| Compound | Symmetry | Functional | Reflectivity (450 nm) [%] | Reflectivity (550 nm) [%] | Reflectivity (633 nm) [%] | Reflectivity (650 nm) [%] |
|---|---|---|---|---|---|---|
| hexagonal Ta2V3Rh | P63/mmc, No. 194 | r2SCAN | 61 | 61 | 60 | 60 |